First-principles data

ordered NaAlSe₁.₅S₀.₅ [C2] | r²SCAN+rVV10 | electron DOS mass m_de: 0.25 m_0 | effective density of states for electrons at room temperature: 3.2e+18 cm⁻³ | energy separation to the next conduction band: 0.52 eV | hole effective mass: 1.2 m_0 | DOS effective mass m*_DOS (holes): 1.5 m_0 | N_v at room temperature: 4.8e+19 cm⁻³